crystal	functional	remark	bond dissociation energy at 0 K [eV]
gas-phase dissociation GeCl2(NEtMe) → GeCl2 + NEtMe	PBE0-D3(BJ)//ωB97X-D3(BJ)	not checked against measurements	1.23